Calculated properties

| Compound | Space group | Case | Theory | Beryllium vacancy energy E_vac with the random-phase approximation (RPA) correction [eV] |
|---|---|---|---|---|
| BeSiP2 | I-42d | neutral Be vacancy (V_Be) | r2SCAN with the RPA's correction | 4.24 |